Simulation summary

When SiBr3Cl(ads) → SiBr2Cl(ads) + Br(ads) on tetragonal MoSi2(110) (Mo/Si termination) is calculated with harmonic transition-state theory on r²SCAN+rVV10//rev-vdW-DF2 (remark: the same calculation in rev-vdW-DF2 missed its lab check on barriers; the barrier may be too low, as DFT didn't follow the whole path), the log₁₀ of the forward rate constant kf (s⁻¹) at 200 °C is 10.0, the log₁₀ of the forward rate constant kf (s⁻¹) at 300 °C is 10.5, the log₁₀ of the forward rate constant kf (s⁻¹) at 400 °C is 10.8, the lg(k_rev/s⁻¹) at 300 °C, site-normalised, unit coverages is 4.8 and the log10 of the reactive sticking probability at 300 °C is 0.0.
When Ru on the Al site at the Σ11 (113)[1-10] symmetric tilt grain boundary in L1_2 Al3Sc (one solute per 1.11 nm² of boundary area) is calculated with PBEsol (remark: not checked against measurements), the free-surface minus interface segregation energy per solute atom (Rice-Wang, negative = embrittling), with the solute at its as-cleaved surface site is 0.29 eV.
When the gas-phase protolysis TiF4 + CH3C(O)OH → Ti(CH3C(O)O)F3 + HF is calculated with PW6B95-D3(BJ)//ωB97X-D3(BJ) (remark: the same calculation in ωB97M-V missed its lab check on transition metals' reaction enthalpies), the ΔH of reaction at 298 K is 23.7 kJ mol⁻¹.
When dissociation of adsorbed SiH2I2 into SiH2I* and I* on the Ru/Si-terminated (110) surface of CsCl-type RuSi at a Cl precoverage of 7.2 nm⁻² (0.97 nm² surface supercell) is calculated with optB88-vdW//rev-vdW-DF2 (remark: the same calculation in rev-vdW-DF2 missed its lab check on clean surfaces' barriers; the layer rearranges into a higher form than its reference, and a lower one may exist; an adsorbed state may be short-lived; the surface itself rearranges; only an estimate, as no saddle converged), the Ea from the adsorbed reactant is 0.39 eV.
We ran binary-encounter-Bethe (BEB) theory on G0W0 levels//ωB97X-D3(BJ) on gaseous PH2(SiH3) (name: (silyl)phosphine) (remark: not checked against measurements) and found that its Maxwellian electron-impact ionization rate coefficient at Te = 2 eV is 2.8e-16 m³/s, its Maxwellian electron-impact ionization rate coefficient at Te = 3 eV is 2.3e-15 m³/s, its Maxwellian electron-impact ionization rate coefficient at Te = 5 eV is 1.5e-14 m³/s and its Maxwellian electron-impact ionization rate coefficient at Te = 10 eV is 7.5e-14 m³/s.
When a substitutional copper dopant in diamond-cubic germanium (Fd-3m) (at the measured lattice, charge -2, spin 1/2, about Cs symmetry, nucleus: Ge with 4 Ge at 2.45 to 2.46 Å, 4.1 Å from the atom with the most spin, mean of 2 alike) is calculated with PBEsol on HSE06 geometries (remark: probably depends on the cell's size; sensitive to the k-mesh; the isotropic part lacks core polarization), the isotropic component of the germanium-73 hyperfine tensor is -5.53 MHz and the anisotropic ⁷³Ge hyperfine coupling constant b (A∥ = a + 2b) is -1.64 MHz.
When the elementary step *SiH3Cl → *SiH3 + *Cl on Si-terminated C54-TiSi2(111) in the presence of 1.7 preadsorbed C6H6 per nm² (1.82 nm² surface supercell) is calculated with rev-vdW-DF2 (remark: this method missed its lab check on clean surfaces' barriers; a pose with a barely broken bond is lower; an adsorbed state may be short-lived; only an estimate, as no saddle converged), the Ea from the adsorbed reactant is 0.16 eV.
When Al(hfac)(CH3) adsorbed on Al/Cu-terminated η2-CuAl(001) (axes b < c < a) (hfac: hexafluoroacetylacetonate) is calculated with rev-vdW-DF2, the shortest adsorbate-to-substrate Al–Cu bond distance is 2.39 Å, the shortest adsorbate-surface Al-Al bond length is 2.90 Å, the shortest adsorbate-to-substrate O–Al bond distance is 1.91 Å, the shortest adsorbate-to-substrate C–Al bond distance is 2.17 Å, the Al-C bond length of the adsorbed species is 1.95 Å and the maximum Al-O bond length within the adsorbate is 1.90 Å.
When a Ga atom (bonded to 4 O at 1.84 to 1.88 Å) in amorphous In-Ga-Zn-O (In:Ga:Zn = 1:3:2) (no defects, quench #8) is calculated with r²SCAN with semicore states (remark: such values missed their lab check; a learned potential made the glass), the C_Q(⁷¹Ga) is 19.8 MHz.
We ran r²SCAN on HSE06 geometries on an interstitial rhodium atom in α-aluminum oxide (charge +2, spin 1/2, about Ci symmetry, nucleus: Al with 6 O at 1.82 to 1.99 Å, 3.73 Å from the atom with the most spin, mean of 2 alike) and found that its ²⁷Al nuclear quadrupole coupling constant (NQCC) is -3.78 MHz and its net spin within the atom's Voronoi cell is 0.004 electrons.
We ran RPBE//r²SCAN+rVV10 on the reaction SiH2Cl2(g) + H* → SiH2Cl* + HCl(g) (exchange with a surface group; the molecule's Si atom gives one of its own H atoms to the leaving group, and takes the surface's) at a surface Si atom on (11-20)-oriented 4H-SiC with its surface capped by H atoms (1.07 nm² surface cell) (remark: not checked against measurements) and found that its E(pre-reaction complex) − E(surface) − E(gas-phase reactant) is 0.16 eV, its ΔE from infinitely separated reactants to infinitely separated products is 1.25 eV, its energy of reaction with all products still adsorbed, relative to the isolated reactants is 1.26 eV and its gaseous product desorption energy is -0.02 eV.
We ran ωB97X-D3(BJ) on the entrance-channel complex for gas-phase formation of Ta(GeH2I)I4 from TaI5 and GeH2 by insertion (calculated as a singlet) and found that its ΔS(298 K, 1 bar) relative to separated reactants is -156.6 J/(mol K), its internuclear distance R(Ta–H) of the additional bond between the two reactant fragments is 1.92 Å, its MBO of the extra Ta–H bond between the two reactants is 0.44 and its Hirshfeld fragment charge (first reactant) is 0.04 e.
We ran HSE06 ΔSCF on r²SCAN+rVV10 geometries on a Ta atom (bonded to 5 N, and to O of the surface) of intact adsorbed Ta(NMe2)5 on clean m-HfO2(-111) (adsorbate coverage of 0.76 per nm²) (remark: not checked against measurements; partly dissociated, with a bond stretched by over 18%; less sure for a transition metal in a compound) and found that its Ta 4f7/2 binding-energy shift from the gas-phase Ta(NMe2)5 reference (Ta bonded to 5 N) is 1.04 eV.
We ran PBEsol on r²SCAN geometries on a lithium-on-tantalum substitution in Ta2C (tantalum hemicarbide) (P-3m1) (remark: not checked against measurements) and found that its dissolution energy of Li with elemental bulk Li and Ta as reference states is 3.12 eV.
When a Ge vacancy near the interface of SiO2 on Si0.5Ge0.5(001) strained to Si (6.2 Å into the Si0.5Ge0.5 from interface 2, at a site bonded to 2 Ge + 2 Si) is calculated with HSE06 (remark: one site in one model), the net spin polarization N↑ − N↓ in charge state -3 is 1 μB, the shortest distance between neighbouring atoms across the vacancy, Si-Ge, charge state -3 is 2.97 Å and the largest local magnetic moment by Hirshfeld analysis, on Si, charge state -3 is 0.24 μB.
When Sc impurity in Ni2Si (dinickel silicide) (Pnma) (element-rich limits at μi = μi(pure element) or where a vacancy formation energy reaches zero, other compounds neglected) is calculated with PBEsol on r²SCAN geometries (remark: the same calculation in r2SCAN missed its lab check), the equilibrium activation energy for diffusion by the Ni vacancy mechanism, relative to its most stable site (Ni-rich limit) is 4.44 eV and the equilibrium activation energy Q for diffusion via Ni vacancies in the Si-rich limit, measured from its lowest-energy site is 1.83 eV.
We ran RPBE//rev-vdW-DF2 on RhH(PF3)4* → Rh(PF3)4* + H* on Rh(111) with 7.6 × 10¹⁴ H atoms/cm² present beforehand (1.57 nm² surface supercell) (remark: the reactant is unbound in this method, so this means little) and found that its Ea from the adsorbed reactant is 0.22 eV.
When Se on O's site in beta-Ga2O3 (C2/m) (on the O site with 4 Ga neighbours at a mean 2.01 Å, net spin 1 μB at charge +5 and 0 μB at charge +4) is calculated with DD-r²SCAN (remark: it has rearranged away from the named sites; one charge is never the lowest (negative U); an unsure charge correction; such barriers missed their lab check, and real ones can be far lower), the ΔEb for e⁻ capture (Marcus), initial charge state +5 is 1.50 eV.
We ran r²SCAN+rVV10 on ZrO2:Zn (Pca2₁, 3.12% cation-site substitution, 1.56% of O sites vacant for charge balance) (+2% biaxially strained (111) film, disorder represented by a single Zr31ZnO63 SQS, concerted polarization flip along the tetragonal pathway) (remark: not checked against measurements) and found that its ferroelectric switching barrier is 16.0 meV per formula unit, its reaction energy of polarization switching, E_final − E_initial, without dopant rearrangement is 5.6 meV per formula unit, its Psp (half the switching charge along c) is 42.6 μC/cm2 and its spontaneous polarization along the film normal is 24.3 μC/cm2.
We ran r2SCAN on Br_S-doped cubic ZnS (F-43m) at 6.25% S-site occupancy (1.6×10^21 cm^-3) (periodic neutral impurities, r2SCAN lattice of the undoped host, spin-orbit coupling neglected) (remark: not checked against measurements) and found that its number of free electrons per dopant atom is 1.
When Hf_Si in NiSi(010) (Ni/Si-terminated, site depth 5.0 Å) (cell edges b₀ < a₀ < c₀) is calculated with rev-vdW-DF2, the h_Hf above the clean-surface top atomic plane is -4.83 Å, the off-center displacement of Hf is 0.31 Å, the nearest-neighbor Hf–Ni distance is 2.43 Å, the nearest-neighbor Hf–Si distance is 2.81 Å, the q_Bader(Hf) is 1.47 e and the maximum displacement of the host atoms is 0.45 Å.
When the reaction Si-O + NH3 → Si-NH2 + H-O of one molecule with one Si-O bond in Y2Si2O7 glass (at a representative 1.64 Å Si–O bond, with the attacked Si coordinated by 4 O, and the leaving O by 2 Si and 1 Y at 101° and 121° to that bond) is calculated with rev-vdW-DF2 on r²SCAN+rVV10 geometries (remark: not checked against measurements; a learned potential made the glass; other bonds change too; the search is unsure in glasses with a metal; includes a lasting rearrangement of the glass), the energy of the pre-reaction complex relative to the gas-phase molecule and the bare glass is 2.16 eV.
When oxygen hopping between interstitial positions in V2AlC (vanadium aluminum carbide) (P6_3/mmc) ((001) in-plane, fastest direction overall, O2 gas at 1 bar, extrapolated from infinite dilution assuming no compound forms) is calculated with RPBE + harmonic transition-state theory on rescaled r²SCAN geometries and vibrations (remark: not checked against measurements; one saddle of the network is mostly a move of host atoms, with an assumed prefactor; beyond the dilute limit, so only a formal value), the log₁₀ of the permeability Φ (atoms m⁻¹ s⁻¹) at 100 °C is 27.8, the log₁₀ of the permeability Φ (atoms m⁻¹ s⁻¹) at 400 °C is 23.3 and the log₁₀ of the permeability Φ (atoms m⁻¹ s⁻¹) at 800 °C is 21.2.
We ran optB88-vdW//rev-vdW-DF2 on the reaction Pt(CH2CHCH2)2* → Pt(CH2CHCH2)(CH2CHCH)* + H* on Si-terminated PtSi(011) (axes b < a < c) precovered with 5.7 I per nm² (1.58 nm² surface supercell) (remark: the same calculation in rev-vdW-DF2 missed its lab check on clean surfaces' barriers; only an estimate, as no saddle converged) and found that its transition-state energy relative to the gas-phase reactant is 0.41 eV and its ETS(covered) − ETS(clean), both relative to the gas phase is 3.31 eV.
When conversion of the ring species cyclo[CH(CH2CH3)CH2CH2CH2CH2]* to cyclo[C(CH2CH3)CH2CH2CH2CH2]* with release of H* onto Co/Si-terminated CoSi2(110) is calculated with RPBE//rev-vdW-DF2 (remark: not checked against measurements), the reaction energy at infinite separation of the adsorbed species is 0.78 eV.
We ran a mean-field microkinetic model on r²SCAN+rVV10//rev-vdW-DF2 (worse than guessing on published processes) on thermal ALD of copper on Cu(111) from Cu(1-dimethylamino-2-propoxide)2 with HI then H2 as co-reactants (doses: 10 Pa for 2 s then 100 Pa for 10 s then 100 Pa for 10 s, with 5 s purges, dmap: 1-dimethylamino-2-propoxide) (remark: this model missed its lab check; deposition by the precursor itself is probably false at low temperatures; the precursor already loosens a ligand as it lands; the model has no sink for the precursor's carbon, so any that stays limits growth; unlimited, CVD-like growth from an endless supply of gas, with solid C favoured) and found that its net Cu deposition per ALD cycle at 400 °C is 120000 atoms/nm².
We ran r²SCAN+rVV10 on a C atom (bonded to H and 2 C, and to Ru of the surface; one of 4 alike) of intact adsorbed (benzene)(1,3-cyclohexadiene)ruthenium on bare RuAl (110) substrate (adsorbate coverage of 1.00 per nm²) (remark: partly dissociated, with a bond stretched by over 18%; at best metastable, as a reacted form is lower) and found that its bonded C–H distance is 1.09 Å, its d_min(C–C) is 1.42 Å, its longest C–C bond is 1.49 Å, its d(C–Ru_surf) is 2.27 Å and its z coordinate relative to the highest non-hydrogen atom of the slab without adsorbate is 2.3 Å.
When MgZnO2:Ga (Pmc2₁, No. 26) with Ga substituting for 3.12% of the Zn (6.6×10²⁰ cm⁻³) (chemically ordered alloy, periodic neutral impurities, r2SCAN lattice of the undoped host, spin-orbit coupling neglected) is calculated with LAK on r²SCAN geometries (remark: not checked against measurements), the band velocity renormalization v/v_undoped at the Fermi surface (corrected for Brillouin-zone folding) is 1, the unfolded spectral weight at the Fermi wave vector kF is 98 %, the relative Ga weight in the band's Fermi-surface states is 2.4 % and the contribution of the replaced host atom to the band at the Fermi surface before doping is 1.0 %.
When missing O atom with 2 F atoms added, near the boundary of monoclinic HfO2(001) on amorphous SiO2 (at a depth of 0.6 Å in amorphous SiO2 from interface 1) is calculated with r2SCAN (remark: one site in one model; not checked against measurements), the Eb relative to 2 free F atoms (positive if bound), at fixed charge q = +2 is 5.29 eV, the Eb relative to 2 free F atoms (positive if bound), at fixed charge q = +1 is 9.15 eV, the Eb relative to 2 free F atoms (positive if bound), at fixed charge q = 0 is 11.53 eV, the Eb relative to 2 free F atoms (positive if bound), at fixed charge q = -1 is 11.46 eV, the Eb relative to 2 free F atoms (positive if bound), at fixed charge q = -2 is 12.28 eV and the binding energy (positive if bound) relative to 2 free F atoms (Fermi level at the VBM of monoclinic HfO2) is 5.29 eV.
We ran rev-vdW-DF2 on a single Ni adatom on bare InP(110) (remark: the same calculation in r2SCAN+rVV10 missed its lab check on metal adatoms; the adatom is metastable, as it's lower once it enters or rearranges the surface; it lies within the top layers, so is no ordinary adatom; the program warned about an electronic state) and found that its Ead, free-atom reference (negative for exothermic adsorption) is -3.911 eV.
When one Ca atom on a free-standing trigonal-prismatic (1H) WSe2 monolayer missing one Se atom from its upper face is calculated with HSE06+rVV10 on r²SCAN+rVV10 geometries (remark: not checked against measurements), the energy barrier for penetration through the sheet from above, measured from the landing site is 6.12 eV and the penetration barrier from below, relative to the landing site is 4.24 eV.
We ran r2SCAN on La,Y-codoped polar orthorhombic (Pca2_1) HfO2 with La on 3.12% and Y on 3.12% of the cation sites and compensating vacancies on 1.56% of the O sites (0 GPa, Hf30LaYO63 quasirandom supercell, single configuration) (remark: not checked against measurements) and found that its a lattice parameter is 5.267 Å, its b lattice parameter is 5.047 Å and its cell parameter c is 5.094 Å.